Crystal; Functional; Poisson's ratio (Hill average); Longitudinal speed of sound in a polycrystal [km/s]; Transverse speed of sound in a polycrystal [km/s]; Elastic Debye temperature [K]
half-Heusler LuPdSb; DFT-PBEsol; 0.293; 4.121; 2.230; 263.6